Relaxed structures from a DFT study of interstitial Au in Al8SbAs7 (F-43m)

They can include metastable forms and reference structures, such as a clean host or a free molecule. Learned potentials proposed many of the starting structures, and made any amorphous part.

A periodic cell (Al32As28AuSb4, charge +3), relaxed in r2SCAN:
65
Lattice="0 11.485 0 -11.485 0 0 0 0 11.485" pbc="T T T"
As -2.839 2.843 0.032
As -8.551 8.554 0.039
Al -4.393 1.466 1.402
Al -1.48 4.413 1.415
Al -10.076 7.172 1.425
Al -7.156 10.073 1.422
Al -9.904 1.594 1.542
Al -7.261 4.265 1.46
Al -4.285 7.263 1.484
Al -1.551 9.89 1.468
Au -0.797 0.86 2.009
As -5.779 2.905 2.846
As -8.598 5.78 2.844
As -8.635 11.477 2.847
As -2.929 5.78 2.864
As -5.768 8.63 2.871
As -0.011 8.611 2.852
As -3.043 11.473 2.902
As -0.075 3.088 3.011
Al -7.216 1.492 4.218
Al -1.496 7.238 4.224
Al -9.789 4.289 4.331
Al -4.372 4.356 4.288
Al -7.185 7.192 4.31
Al -4.247 9.864 4.345
Al -10.103 10.078 4.29
Al -1.49 1.489 4.476
Sb -0.019 5.713 5.701
As -5.77 5.768 5.742
As -8.647 8.638 5.687
Sb -5.746 11.469 5.708
As -0.018 0.012 5.758
As -8.556 2.823 5.788
As -2.972 2.93 5.754
As -2.829 8.561 5.797
Al -10.07 1.429 7.176
Al -4.296 1.516 7.242
Al -7.148 4.322 7.189
Al -1.512 4.256 7.229
Al -4.326 7.156 7.188
Al -9.952 7.254 7.209
Al -7.245 9.978 7.193
Al -1.435 10.072 7.182
As -8.586 0.017 8.569
As -5.757 2.887 8.64
As -0.003 2.89 8.577
As -8.628 5.737 8.59
As -2.87 5.752 8.614
As -5.76 8.615 8.581
As -0.009 8.618 8.606
As -2.92 11.482 8.574
Al -1.526 1.531 9.907
Al -9.772 9.876 9.923
Al -7.193 1.44 10.045
Al -4.196 4.227 9.997
Al -10.102 4.347 10.019
Al -7.205 7.213 9.967
Al -1.437 7.181 10.045
Al -4.366 10.078 10.013
Sb -0.046 11.299 11.189
As -8.665 2.901 11.428
As -2.947 8.609 11.415
As -5.774 0.016 11.458
Sb -5.727 5.715 11.453
As -0.014 5.772 11.469

A periodic cell (Al32As28AuSb4, charge +1), relaxed in r2SCAN:
65
Lattice="0 11.485 0 -11.485 0 0 0 0 11.485" pbc="T T T"
As -2.917 2.895 0.049
As -8.684 8.664 0.052
Al -4.308 1.362 1.437
Al -7.316 4.196 1.444
Al -1.382 4.29 1.424
Al -4.204 7.314 1.427
Al -9.996 1.471 1.49
Al -10.078 7.157 1.451
Al -1.475 9.982 1.488
Al -7.18 10.059 1.451
Au -5.009 4.973 2.218
As -11.476 2.846 2.874
As -8.626 5.722 2.858
As -2.702 5.796 2.897
As -5.735 8.61 2.854
As -0.003 8.61 2.885
As -8.643 11.462 2.883
As -2.855 11.455 2.873
As -5.794 2.666 2.953
Al -10.018 4.254 4.248
Al -4.272 10 4.246
Al -1.403 1.384 4.3
Al -7.149 7.133 4.286
Al -10.053 10.023 4.325
Al -7.389 1.449 4.367
Al -1.488 7.349 4.36
Al -4.265 4.232 4.495
Sb -5.762 -0.001 5.746
Sb -0.016 5.748 5.743
As -8.593 8.574 5.71
As -2.807 2.798 5.782
As -8.679 2.906 5.809
As -5.742 5.723 5.788
As -2.928 8.658 5.806
As -11.475 11.459 5.755
Al -10.086 1.416 7.209
Al -4.256 1.462 7.247
Al -7.187 4.313 7.214
Al -9.991 7.23 7.217
Al -4.328 7.162 7.213
Al -7.249 9.967 7.217
Al -1.44 10.069 7.204
Al -1.469 4.239 7.251
As -2.881 0 8.64
As -5.751 2.847 8.604
As -0.012 2.861 8.646
As -8.638 5.746 8.626
As -2.859 5.733 8.605
As -11.481 8.61 8.598
As -5.76 8.615 8.624
As -8.618 11.466 8.6
Al -7.166 1.389 10.031
Al -1.539 1.519 10.024
Al -4.246 4.231 9.955
Al -1.405 7.154 10.027
Al -7.381 7.359 9.965
Al -10.029 10.015 9.987
Al -4.319 10.044 10.049
Al -10.058 4.299 10.053
Sb -5.794 5.822 11.292
As -8.625 2.816 11.438
As -2.82 8.629 11.426
Sb -0.027 0.02 11.478
As -11.471 5.734 11.476
As -5.748 11.456 11.481

A periodic cell (Al32As28AuSb4, charge -1), relaxed in r2SCAN:
65
Lattice="0 11.485 0 -11.485 0 0 0 0 11.485" pbc="T T T"
Al -4.315 1.406 1.391
Al -1.44 4.281 1.437
Al -10.045 7.159 1.418
Al -7.176 10.026 1.413
Al -9.927 1.466 1.47
Al -7.282 4.25 1.462
Al -4.252 7.276 1.468
Al -1.466 9.922 1.463
As -5.856 2.867 2.846
As -2.849 11.348 2.847
Au -2.89 2.816 2.888
As -11.34 2.852 2.864
As -8.602 5.768 2.856
As -2.865 5.865 2.863
As -11.435 8.601 2.857
As -5.766 8.605 2.854
As -8.597 11.435 2.854
Al -7.269 1.472 4.241
Al -9.926 4.246 4.249
Al -1.47 7.276 4.25
Al -4.244 9.935 4.241
Al -1.393 1.406 4.313
Al -4.307 4.318 4.304
Al -7.17 7.17 4.3
Al -10.03 10.031 4.301
Sb -11.475 5.726 5.725
As -5.743 5.745 5.741
As -8.6 8.601 5.73
As -11.454 11.454 5.746
Sb -5.722 11.482 5.719
As -8.596 2.86 5.764
As -2.857 8.606 5.763
As -2.847 2.868 5.853
Al -10.03 1.414 7.169
Al -7.173 4.301 7.17
Al -9.982 7.218 7.221
Al -4.302 7.17 7.167
Al -7.218 9.983 7.215
Al -1.416 10.026 7.173
Al -4.244 1.473 7.264
Al -1.464 4.252 7.278
As -11.435 2.856 8.6
As -5.766 2.86 8.593
As -8.608 5.727 8.606
As -2.86 5.766 8.6
As -11.472 8.594 8.606
As -5.731 8.601 8.597
As -2.857 11.437 8.594
As -8.601 11.468 8.598
Al -1.472 1.466 9.926
Al -4.253 4.246 9.925
Al -7.172 1.414 10.027
Al -10.046 4.296 10.042
Al -7.224 7.219 9.979
Al -1.421 7.158 10.041
Al -9.985 9.979 9.983
Al -4.303 10.031 10.027
As -2.867 2.852 11.338
As -8.604 2.857 11.43
As -2.86 8.6 11.431
As -11.482 5.722 11.479
Sb -5.729 5.727 11.473
As -8.608 8.593 11.47
Sb -11.477 11.479 11.476
As -5.748 11.455 11.451

A periodic cell (Al32As28AuSb4, atomic moments summing to 0.4 μB), relaxed in r2SCAN:
65
Lattice="0 11.485 0 -11.485 0 0 0 0 11.485" pbc="T T T"
As -2.89 2.871 0.036
As -8.652 8.632 0.038
Al -4.313 1.385 1.435
Al -7.325 4.195 1.437
Al -1.405 4.294 1.432
Al -10.106 7.167 1.438
Al -4.217 7.311 1.441
Al -7.19 10.086 1.437
Al -10.003 1.474 1.494
Al -1.486 9.987 1.494
Au -5.451 5.422 2.602
As -8.7 5.713 2.84
As -5.727 8.692 2.842
As -5.764 2.738 2.903
As -0.005 2.843 2.872
As -2.759 5.754 2.889
As -0.008 8.621 2.883
As -8.641 11.475 2.881
As -2.856 11.473 2.873
Al -7.063 7.047 4.2
Al -1.398 1.38 4.308
Al -7.306 1.463 4.305
Al -10.028 4.234 4.26
Al -1.485 7.281 4.303
Al -10.029 10.008 4.324
Al -4.25 10.013 4.263
Al -4.264 4.244 4.447
As -8.548 8.537 5.669
As -11.462 11.446 5.749
As -2.812 2.8 5.775
As -8.642 2.883 5.782
As -5.72 5.712 5.849
Sb -0.009 5.74 5.752
As -2.9 8.623 5.784
Sb -5.752 11.483 5.752
Al -10.066 1.409 7.19
Al -4.253 1.464 7.249
Al -1.474 4.234 7.249
Al -7.186 4.301 7.226
Al -9.967 7.233 7.198
Al -4.318 7.167 7.235
Al -7.245 9.949 7.199
Al -1.432 10.048 7.189
As -5.743 2.842 8.619
As -0.005 2.85 8.628
As -8.64 5.739 8.622
As -2.854 5.726 8.62
As -11.467 8.601 8.59
As -5.755 8.623 8.628
As -8.614 11.45 8.59
As -2.871 11.474 8.627
Al -7.172 1.383 10.023
Al -1.515 1.494 10.013
Al -4.234 4.217 9.976
Al -10.068 4.296 10.044
Al -1.403 7.153 10.024
Al -7.316 7.293 9.976
Al -10.008 9.99 9.99
Al -4.318 10.049 10.048
Sb -5.771 5.763 11.344
As -8.64 2.809 11.425
As -2.825 8.626 11.43
As -0.002 5.727 11.47
As -5.744 11.471 11.472
Sb -0.01 11.484 11.483

A periodic cell (Al32As28AuSb4, atomic moments summing to 0.5 μB), relaxed in r2SCAN:
65
Lattice="0 11.485 0 -11.485 0 0 0 0 11.485" pbc="T T T"
Al -4.341 1.378 1.371
Al -1.399 4.32 1.396
Al -10.037 7.165 1.419
Al -7.176 10.025 1.419
Al -9.942 1.464 1.463
Al -7.261 4.255 1.459
Al -4.254 7.26 1.463
Al -1.463 9.942 1.46
Au -2.881 2.826 2.879
As -11.38 2.857 2.857
As -5.821 2.861 2.852
As -8.602 5.754 2.855
As -2.86 5.823 2.857
As -11.447 8.602 2.855
As -5.755 8.601 2.856
As -8.601 11.447 2.856
As -2.856 11.381 2.854
Al -1.372 1.378 4.338
Al -7.258 1.463 4.25
Al -9.944 4.253 4.253
Al -4.336 4.341 4.332
Al -7.173 7.169 4.297
Al -1.465 7.26 4.25
Al -4.256 9.945 4.253
Al -10.031 10.028 4.298
Sb -11.471 5.735 5.73
As -8.601 8.6 5.726
Sb -5.734 11.472 5.731
As -8.601 2.858 5.752
As -2.855 2.86 5.817
As -5.756 5.752 5.753
As -2.859 8.601 5.752
As -11.447 11.443 5.756
Al -10.031 1.416 7.172
Al -7.174 4.294 7.171
Al -9.978 7.222 7.225
Al -4.3 7.169 7.17
Al -7.225 9.975 7.223
Al -1.422 10.025 7.174
Al -4.254 1.463 7.254
Al -1.462 4.255 7.256
As -11.448 2.859 8.598
As -5.754 2.858 8.598
As -8.604 5.725 8.601
As -2.858 5.753 8.598
As -11.473 8.597 8.602
As -5.728 8.6 8.599
As -2.859 11.448 8.598
As -8.602 11.47 8.599
Al -1.466 1.463 9.941
Al -4.255 4.252 9.942
Al -7.174 1.415 10.028
Al -10.038 4.295 10.034
Al -7.227 7.222 9.976
Al -1.422 7.165 10.034
Al -9.982 9.978 9.979
Al -4.301 10.028 10.029
As -8.6 2.859 11.443
As -2.86 2.857 11.378
As -2.858 8.601 11.443
As -5.759 11.443 11.445
As -11.459 5.744 11.456
Sb -5.732 5.734 11.469
As -8.605 8.598 11.47
Sb -11.474 11.475 11.472

A periodic cell (Al32As28AuSb4, atomic moments summing to 0.4 μB), relaxed in r2SCAN:
65
Lattice="0 11.485 0 -11.485 0 0 0 0 11.485" pbc="T T T"
As -5.706 0.007 0.001
Sb -11.437 0.107 0.009
As -8.558 2.853 0.008
As -2.855 2.855 0
Sb -5.709 5.721 0.007
As -2.932 8.6 0.02
Al -4.3 1.443 1.434
Al -1.401 4.255 1.44
Al -10.042 7.178 1.409
Al -7.1 10.048 1.445
Al -9.913 1.501 1.544
Al -7.209 4.25 1.504
Al -4.24 7.194 1.533
Al -1.518 10.04 1.569
As -2.878 0.048 2.914
As -11.445 2.857 2.894
As -5.716 2.873 2.877
As -2.831 5.703 2.88
As -8.591 5.76 2.861
As -5.709 8.598 2.895
As -8.568 11.447 2.889
As -11.463 8.614 2.965
Al -9.952 4.253 4.246
Al -1.396 1.44 4.335
Al -7.201 1.482 4.252
Al -4.283 4.293 4.323
Al -7.143 7.159 4.315
Al -1.48 7.205 4.281
Al -4.227 9.982 4.265
Al -10.014 10.043 4.355
As -11.45 0.006 5.747
As -8.576 2.871 5.735
Sb -11.449 5.723 5.747
As -5.714 5.73 5.742
As -8.561 8.598 5.747
As -2.853 8.603 5.748
Sb -5.712 11.481 5.748
As -2.839 2.865 5.753
Al -1.405 10.047 7.146
Al -10.024 1.442 7.156
Al -4.213 1.475 7.243
Al -1.46 4.24 7.237
Al -7.135 4.291 7.174
Al -9.926 7.196 7.219
Al -4.289 7.162 7.166
Al -7.191 9.977 7.232
As -11.433 8.608 8.521
As -8.543 0.043 8.576
As -11.452 2.852 8.6
As -5.702 2.863 8.614
As -8.573 5.702 8.623
As -2.853 5.731 8.599
As -5.704 8.6 8.601
As -2.841 11.449 8.614
Al -9.89 10.033 9.939
Al -1.492 1.497 9.965
Al -4.219 4.241 9.995
Al -1.411 7.122 10.043
Al -7.175 7.204 9.977
Al -7.123 1.436 10.061
Al -10.012 4.247 10.053
Al -4.31 10.044 10.054
Au -0.041 8.763 11.434
As -11.452 5.63 11.479
As -8.484 8.62 11.474

A periodic cell (Al32As28AuSb4, charge +3), relaxed in r2SCAN with forces of up to 0.22 eV/Å left:
65
Lattice="0 11.485 0 -11.485 0 0 0 0 11.485" pbc="T T T"
Sb -11.132 11.259 0.027
As -2.99 3.087 0.052
Au -1.886 0.921 0.81
Al -1.383 4.411 1.448
Al -10.013 7.178 1.405
Al -7.14 10.069 1.402
Al -9.869 1.517 1.487
Al -4.42 1.471 1.467
Al -7.195 4.241 1.482
Al -4.187 7.226 1.465
Al -1.442 9.893 1.516
As -11.483 2.832 2.801
As -8.574 5.75 2.831
As -5.758 8.555 2.796
As -5.717 2.918 2.938
As -2.825 5.777 2.901
As -11.385 8.607 2.911
As -8.537 11.473 2.888
As -2.868 11.468 3.005
Al -9.953 4.22 4.157
Al -4.306 9.853 4.221
Al -7.208 1.512 4.265
Al -4.251 4.346 4.339
Al -7.147 7.147 4.294
Al -1.443 7.256 4.258
Al -9.98 10.07 4.333
Al -1.368 1.454 4.361
As -11.423 0.01 5.744
As -8.605 2.883 5.725
As -2.807 2.897 5.747
Sb -11.413 5.703 5.684
As -5.702 5.76 5.738
As -8.546 8.606 5.722
As -2.83 8.626 5.738
Sb -5.671 11.466 5.707
Al -7.151 4.316 7.116
Al -1.383 10.069 7.129
Al -10.009 1.433 7.162
Al -4.179 1.483 7.184
Al -1.417 4.259 7.226
Al -9.927 7.195 7.166
Al -4.271 7.186 7.152
Al -7.153 9.969 7.204
As -8.519 0.016 8.548
As -5.745 2.82 8.524
As -11.48 8.544 8.51
As -11.397 2.89 8.637
As -8.557 5.725 8.596
As -2.797 5.781 8.563
As -5.655 8.629 8.611
As -2.81 11.471 8.615
Al -4.29 4.294 9.747
Al -9.873 9.871 9.72
Al -1.528 1.603 9.878
Al -7.174 7.241 9.917
Al -7.128 1.423 10.041
Al -1.384 7.175 10.046
Al -9.986 4.338 10.072
Al -4.259 10.065 10.069
As -5.709 0.006 11.474
As -8.54 2.88 11.451
Sb -5.67 5.702 11.473
As -11.436 5.767 11.467
As -8.57 8.615 11.461
As -2.82 8.607 11.464

A periodic cell (Al32As28AuSb4, charge +1), relaxed in r2SCAN with forces of up to 0.13 eV/Å left:
65
Lattice="0 11.485 0 -11.485 0 0 0 0 11.485" pbc="T T T"
As -2.839 2.908 0.014
Al -9.976 7.258 1.244
Al -4.294 1.454 1.405
Al -7.215 4.123 1.377
Al -1.394 4.354 1.432
Al -1.621 10.014 1.381
Al -7.129 10.105 1.413
Al -10.001 1.486 1.485
Al -4.259 7.233 1.487
As -8.427 5.776 2.733
As -11.461 8.797 2.743
As -8.575 0.038 2.849
As -2.878 0.021 2.842
As -5.727 2.868 2.843
As -5.71 8.661 2.848
As -11.473 2.88 2.865
As -2.866 5.76 2.866
Au -10.685 6.534 3.628
Al -7.206 1.51 4.242
Al -4.237 10.028 4.242
Al -1.423 1.426 4.278
Al -9.966 4.191 4.286
Al -4.321 4.325 4.278
Al -7.106 7.209 4.281
Al -1.555 7.267 4.29
Al -10.026 10.125 4.283
As -11.472 0.03 5.722
As -2.933 2.814 5.681
As -5.718 5.761 5.722
As -8.65 8.582 5.678
Sb -5.765 11.468 5.739
As -8.562 2.888 5.762
As -2.861 8.674 5.763
Sb -0.1 5.654 5.964
Al -10.048 1.452 7.151
Al -4.281 1.469 7.234
Al -7.136 4.342 7.175
Al -4.295 7.186 7.15
Al -7.273 9.96 7.192
Al -1.407 10.097 7.177
Al -1.654 4.092 7.289
Al -9.989 7.245 7.26
As -8.613 0.011 8.562
As -2.862 0.018 8.609
As -5.731 2.888 8.61
As -0.004 2.86 8.603
As -2.887 5.745 8.602
As -8.588 5.752 8.606
As -11.482 8.645 8.607
As -5.739 8.619 8.562
Al -7.17 1.419 10.002
Al -1.494 1.503 10.007
Al -10.058 4.324 10.009
Al -4.243 4.254 10.005
Al -7.2 7.246 9.961
Al -1.425 7.176 10.009
Al -9.988 10.036 9.96
Al -4.328 10.062 10.002
As -5.715 0.031 11.446
As -8.655 2.824 11.409
As -11.465 5.769 11.436
As -2.924 8.578 11.409
As -8.532 8.704 11.409
Sb -5.748 5.74 11.48
Sb -0.009 11.48 11.481

A periodic cell (Al32As28AuSb4, charge +1), relaxed in r2SCAN with forces of up to 0.17 eV/Å left:
65
Lattice="0 11.485 0 -11.485 0 0 0 0 11.485" pbc="T T T"
Sb -11.44 0.028 0.031
As -8.596 2.863 0.02
As -2.851 2.91 0.002
Sb -5.706 5.768 0.027
As -8.61 8.634 0.003
As -2.841 8.621 0.012
Al -4.305 1.48 1.412
Al -1.391 4.302 1.448
Al -10.075 7.206 1.408
Al -7.169 10.085 1.396
Al -9.943 1.484 1.544
Al -7.216 4.258 1.475
Al -4.112 7.156 1.5
Al -1.469 10.015 1.484
As -5.668 8.611 2.718
As -2.818 0.087 2.823
As -8.663 5.723 2.811
As -11.453 2.872 2.89
As -5.726 2.901 2.869
As -2.802 5.702 2.933
As -11.481 8.633 2.868
As -8.565 11.46 2.921
Al -4.13 10.089 4.204
Al -7.232 1.546 4.251
Al -1.405 1.461 4.328
Al -9.996 4.265 4.27
Al -4.295 4.295 4.337
Al -7.23 7.011 4.266
Al -1.458 7.26 4.277
Al -10.086 10.073 4.316
Au -6.394 9.228 5.083
As -2.839 8.659 5.743
As -11.482 0.024 5.757
Sb -5.641 0.204 5.798
As -8.61 2.9 5.758
As -2.842 2.882 5.767
As -5.735 5.72 5.751
Sb -11.458 5.77 5.772
As -8.769 8.563 5.793
Al -10.069 1.475 7.175
Al -7.148 4.295 7.196
Al -4.326 7.228 7.154
Al -1.393 10.057 7.192
Al -1.489 4.291 7.253
Al -7.264 10.069 7.33
Al -4.107 1.536 7.38
Al -9.995 7.151 7.382
As -8.643 0.072 8.639
As -11.479 2.907 8.625
As -5.712 2.882 8.643
As -2.882 5.797 8.597
As -11.473 8.621 8.648
As -5.736 8.652 8.64
As -8.554 5.7 8.686
As -2.8 11.454 8.687
Al -1.449 1.519 10.033
Al -4.229 4.292 9.996
Al -7.205 7.256 10.027
Al -9.985 10.014 10.005
Al -7.156 1.457 10.067
Al -10.043 4.298 10.092
Al -1.432 7.181 10.057
Al -4.296 10.054 10.091
As -5.725 0.029 11.481
As 0 5.75 11.482

A periodic cell (Al32As28AuSb4, atomic moments summing to 0.4 μB), relaxed in r2SCAN with forces of up to 0.11 eV/Å left:
65
Lattice="0 11.485 0 -11.485 0 0 0 0 11.485" pbc="T T T"
Al -10.122 7.249 1.326
Al -4.332 1.462 1.4
Al -1.421 4.263 1.41
Al -7.121 10.054 1.414
Al -9.921 1.514 1.526
Al -7.248 4.277 1.474
Al -4.259 7.193 1.516
Al -1.536 10.055 1.549
As -5.75 2.892 2.842
As -8.649 5.801 2.795
As -2.913 0.061 2.877
As -11.466 2.866 2.864
As -2.844 5.71 2.858
As -5.73 8.609 2.864
As -0.008 8.642 2.931
As -8.58 11.455 2.868
Al -7.219 1.495 4.23
Al -9.976 4.281 4.203
Al -4.251 9.992 4.236
Al -1.423 1.447 4.296
Al -4.311 4.303 4.289
Al -7.185 7.167 4.264
Al -1.493 7.221 4.253
Al -10.038 10.053 4.328
As -11.477 0.019 5.713
Sb -5.732 0.005 5.726
As -8.605 2.891 5.697
As -2.869 2.867 5.715
Sb -11.471 5.734 5.724
As -5.752 5.741 5.695
As -8.583 8.608 5.715
As -2.874 8.614 5.718
Al -10.052 1.459 7.119
Al -7.16 4.302 7.141
Al -4.33 7.178 7.117
Al -1.425 10.056 7.118
Al -4.232 1.482 7.219
Al -1.489 4.241 7.194
Al -9.935 7.197 7.192
Al -7.22 9.989 7.202
As -8.575 0.056 8.541
As -2.908 5.723 8.539
As -11.454 8.605 8.485
As -11.479 2.866 8.566
As -5.731 2.869 8.581
As -8.589 5.71 8.603
As -5.728 8.613 8.568
As -2.857 11.457 8.59
Al -1.509 1.508 9.938
Al -9.901 10.043 9.923
Al -7.15 1.444 10.028
Al -4.252 4.242 9.965
Al -10.038 4.256 10.024
Al -1.464 7.078 9.98
Al -7.192 7.221 9.954
Al -4.334 10.056 10.022
Au -0.202 8.818 11.277
As -0.003 5.639 11.434
As -8.508 8.638 11.44
As -5.731 0.018 11.456
Sb -11.451 0.129 11.472
As -8.58 2.863 11.461
As -2.877 2.867 11.454
Sb -5.728 5.732 11.465
As -2.968 8.598 11.473

A periodic cell (Al32As28AuSb4, atomic moments summing to 0.4 μB), relaxed in r2SCAN:
65
Lattice="0 11.485 0 -11.485 0 0 0 0 11.485" pbc="T T T"
As -2.86 2.881 0.037
As -8.603 8.624 0.038
As -2.874 8.613 0.02
As -8.638 2.849 0.139
As -0.03 5.806 0.068
As -5.681 11.458 0.068
Al -10.048 1.436 1.537
Al -4.274 1.445 1.478
Al -7.225 4.262 1.541
Al -1.439 4.316 1.462
Al -10.042 7.211 1.478
Al -4.263 7.22 1.491
Al -7.167 10.044 1.462
Al -1.496 9.991 1.518
As -2.843 0.013 2.909
As -5.715 2.88 2.888
As -0.024 2.868 2.88
As -8.605 5.773 2.889
As -2.873 5.75 2.878
As -11.472 8.643 2.909
As -5.733 8.61 2.878
As -8.616 11.461 2.878
Al -7.23 1.485 4.218
Al -9.999 4.254 4.216
Al -4.293 4.316 4.313
Al -7.169 7.193 4.315
Al -1.493 7.246 4.256
Al -4.239 9.99 4.257
Al -1.4 1.428 4.355
Al -10.057 10.086 4.355
As -8.587 2.897 5.668
As -2.871 2.87 5.728
Sb -0.021 5.717 5.731
As -5.682 5.803 5.726
As -8.617 8.614 5.729
Sb -5.765 11.464 5.733
As -11.416 0.069 5.818
As -2.841 8.642 5.759
Al -7.122 4.358 7.069
Al -4.212 1.437 7.192
Al -1.536 4.255 7.242
Al -4.274 7.213 7.199
Al -10.047 7.268 7.19
Al -7.23 9.948 7.242
Al -1.399 10.085 7.181
Al -9.947 1.538 7.288
As -5.608 2.854 8.595
As -0.075 2.902 8.65
As -2.863 5.774 8.631
As -8.632 5.874 8.598
As -5.713 8.622 8.634
As -0.021 8.614 8.616
As -8.585 11.408 8.648
As -2.867 11.464 8.619
Au -8.286 3.198 8.959
Al -1.529 1.488 10.008
Al -4.21 4.261 10.013
Al -7.225 7.272 10.015
Al -9.997 9.951 10.005
Al -7.119 1.316 10.114
Al -10.169 4.367 10.119
Al -1.442 7.199 10.07
Al -4.288 10.046 10.07
Sb -5.757 5.726 11.48
Sb -0.018 11.463 11.474

A periodic cell (Al32As28AuSb4, charge -1), relaxed in r2SCAN with forces of up to 0.18 eV/Å left:
65
Lattice="0 11.485 0 -11.485 0 0 0 0 11.485" pbc="T T T"
Sb -5.734 5.711 0.01
Sb -0.003 11.459 0.005
Al -4.345 1.334 1.383
Al -1.399 4.279 1.436
Al -10.067 7.157 1.422
Al -7.207 10.021 1.419
Al -9.943 1.461 1.481
Al -7.298 4.241 1.475
Al -4.269 7.268 1.487
Al -1.49 9.908 1.476
Au -3.137 3.049 2.72
As -2.892 11.346 2.825
As -5.896 2.847 2.876
As -11.353 2.868 2.85
As -8.626 5.764 2.862
As -2.877 5.873 2.893
As -11.458 8.589 2.87
As -5.793 8.607 2.858
As -8.622 11.428 2.867
Al -1.564 1.55 4.167
Al -4.264 9.932 4.242
Al -7.293 1.443 4.274
Al -9.942 4.239 4.258
Al -7.224 7.198 4.301
Al -1.478 7.272 4.282
Al -10.101 10.068 4.314
Al -4.359 4.353 4.416
As -0.08 0.055 5.669
Sb -0.004 5.713 5.745
As -8.655 8.625 5.732
Sb -5.735 11.465 5.745
As -8.618 2.854 5.776
As -5.815 5.782 5.77
As -2.883 8.605 5.772
As -2.894 2.888 5.863
Al -10.096 1.406 7.138
Al -1.437 10.066 7.141
Al -7.211 4.298 7.192
Al -10.009 7.226 7.233
Al -4.331 7.178 7.183
Al -7.254 9.977 7.227
Al -4.264 1.476 7.28
Al -1.493 4.245 7.294
As -11.46 2.85 8.611
As -5.791 2.861 8.604
As -8.637 5.73 8.622
As -2.888 5.764 8.609
As -5.766 8.595 8.611
As -0.024 8.616 8.59
As -2.881 11.434 8.603
As -8.651 11.473 8.582
Al -1.476 1.439 9.935
Al -4.266 4.231 9.943
Al -7.218 1.415 10.014
Al -10.071 4.293 10.049
Al -7.24 7.201 10.001
Al -1.452 7.177 10.031
Al -10.007 9.972 9.979
Al -4.333 10.026 10.03
As -2.874 2.824 11.34
As -8.629 2.855 11.439
As -2.89 8.599 11.44
As -5.799 11.445 11.434
As -0.02 5.742 11.464
As -8.631 8.586 11.473

A periodic cell (Al64As56AuSb8, charge +1), relaxed in r2SCAN:
129
Lattice="-11.485 0 11.485 0 11.485 11.485 -11.485 11.485 0" pbc="T T T"
Sb -0.01 0.01 0
As -2.881 2.88 0.021
Sb -5.753 5.754 0.021
As -8.63 8.63 0.03
As -2.879 0.021 2.88
As -5.749 2.883 2.886
As -0.023 2.879 2.88
As -2.884 5.748 2.886
As -8.623 5.76 2.888
As -11.488 8.642 2.885
As -5.762 8.621 2.889
As -8.646 11.485 2.884
Al -4.323 4.323 4.322
Al -7.192 7.189 4.329
Al -10.073 10.07 4.334
Al -12.929 12.927 4.327
Sb -5.761 0.014 5.748
As -2.883 2.882 5.744
Sb -0.015 5.762 5.75
As -8.63 2.892 5.771
Sb -11.501 5.755 5.757
As -5.757 5.756 5.752
As -8.633 8.631 5.752
As -2.893 8.63 5.771
As -14.402 8.673 5.808
As -11.501 11.501 5.766
Sb -5.757 11.501 5.756
As -8.676 14.401 5.809
Al -7.184 4.332 7.183
Al -4.332 7.183 7.184
Al -10.015 7.259 7.243
Al -7.26 10.014 7.244
Al -12.932 10.095 7.217
Al -10.096 12.932 7.219
Al -15.742 12.984 7.235
Al -12.986 15.741 7.236
As -11.479 2.874 8.632
As -5.76 2.872 8.606
As -14.361 5.753 8.641
As -8.641 5.757 8.62
As -2.873 5.759 8.608
As -17.238 8.619 8.638
As -11.507 8.633 8.629
As -5.758 8.639 8.619
As -14.378 11.51 8.648
As -8.633 11.507 8.63
As -2.875 11.48 8.632
As -11.512 14.378 8.648
As -5.754 14.36 8.641
As -8.62 17.238 8.638
Al -7.378 7.377 9.952
Al -10.037 10.037 10.006
Al -18.652 12.896 10.036
Al -13.017 13.016 10.027
Al -15.733 15.732 9.958
Al -12.896 18.653 10.037
Al -10.071 4.325 10.063
Al -12.926 7.189 10.071
Al -15.805 10.052 10.067
Al -4.326 10.071 10.061
Al -7.19 12.926 10.072
Al -10.053 15.804 10.066
Sb -5.816 5.822 11.3
As -8.64 2.831 11.444
As -2.832 8.642 11.443
As -11.5 5.749 11.496
As -14.366 8.62 11.496
As -8.676 8.676 11.534
As -17.24 11.474 11.493
Sb -11.522 11.521 11.512
As -5.749 11.499 11.495
As -14.398 14.396 11.538
As -8.621 14.366 11.496
As -11.475 17.239 11.491
Al -12.933 4.322 12.93
Al -10.085 7.179 12.934
Al -18.67 10.059 12.94
Al -7.178 10.083 12.933
Al -15.789 12.864 12.925
Al -4.323 12.932 12.93
Al -18.817 15.705 12.931
Al -12.867 15.79 12.923
Al -10.06 18.67 12.939
Al -15.699 18.814 12.932
Al -15.744 7.247 12.996
Al -12.979 9.981 12.994
Al -21.502 12.984 12.992
Al -9.983 12.979 12.993
Al -7.247 15.744 12.996
Al -12.984 21.501 12.991
Au -16.5 16.489 13.71
As -8.632 5.745 14.352
As -11.49 8.614 14.381
As -5.744 8.63 14.351
As -14.35 11.473 14.377
As -8.614 11.489 14.379
As -17.269 14.18 14.433
As -11.474 14.351 14.375
As -14.188 17.273 14.422
Al -15.752 9.995 15.749
Al -21.507 15.748 15.739
Al -9.996 15.751 15.749
Al -15.748 21.505 15.737
Al -13.005 7.251 15.752
Al -10.044 10.045 15.807
Al -12.887 12.887 15.796
Al -18.861 12.956 15.847
Al -7.251 13.003 15.752
Al -18.64 18.64 15.786
Al -12.959 18.854 15.845
Al -15.746 15.736 15.995
As -11.472 11.471 17.244
As -20.081 20.081 17.215
As -14.293 14.294 17.29
As -17.231 17.228 17.282
Al -12.921 10.056 18.672
Al -10.057 12.919 18.672
Al -18.67 15.804 18.707
Al -21.468 18.723 18.72
Al -15.805 18.669 18.707
Al -18.721 21.469 18.721
Al -15.749 12.969 18.761
Al -12.97 15.749 18.763
As -11.48 8.618 20.095
As -8.618 11.479 20.095
Al -12.993 12.993 21.49
Al -15.744 15.743 21.501
Al -18.735 18.735 21.507
Al -21.481 21.481 21.485
